| Formula | Symmetry | System | Theory | Average DOS within approximately ±0.2 eV of the Fermi level [states/eV per atom] |
|---|---|---|---|---|
| (001) B20 NiSi surface | P2$_1$3 | 8.9 Å film | r2SCAN+rVV10 | 0.280 |
| SrCoNiAs2 | I-4m2 | (100) surface, 6.0 Å film | PBE | 0.520 |